Calculated properties

* Sc_Ni substitutional defect 4.4 Å beneath the Ni-terminated (100) surface of δ-Ni2Si, lattice constants ordered b < a < c: rev-vdW-DF2 z(Sc) − z(top atoms of clean surface) -4.17 Å, Δr(Sc) relative to the lattice site 0.23 Å, nearest-neighbor Sc–Ni distance 2.58 Å, nearest-neighbor Sc–Si distance 2.62 Å, q_Bader(Sc) 1.36 e, largest shift in a host atom's position 0.44 Å
* substitutional Sc at a site 1.2 Å below the Rh(110) surface: rev-vdW-DF2 z(Sc) − z(top atoms of clean surface) -1.03 Å, Δr(Sc) relative to the lattice site 0.17 Å, nearest-neighbor Sc–Rh distance 2.64 Å, q_Bader(Sc) 1.44 e, largest shift in a host atom's position 0.11 Å